First-principles data

At the transition-state theory on rev-vdW-DF2//r2SCAN+rVV10 (no better than guessing on published processes) level, the initial uptake of (2,4-dimethylpentadienyl)(ethylcyclopentadienyl)ruthenium after the inhibitor acetylacetone (enol) (100 Pa; a layer with a one-molecule gap in each cell wherever it stays) on bare TiN(100) substrate compared with an amorphous Si3N4 substrate exposing 4.3 NH2 and 4.3 NH sites per nm² (gas-phase precursor at a pressure of 10 Pa) (remark: this method missed its lab check on sticking probabilities; first steps on ideal surfaces, not a film's selectivity; one patch of a glass that a learned potential made; the limits are for a further step that takes 1 s or no time; the slab has a lower form; this approach missed its lab check on selectivity; uptake on Si3N4 may be too low; uptake on TiN(100) may be too low) shows a lower limit of log10 of the uptake rate on TiN(100) over that on Si3N4 (150 °C) of -53.6 and a upper limit of log10 of the uptake rate on TiN(100) over that on Si3N4 (150 °C) of -46.4.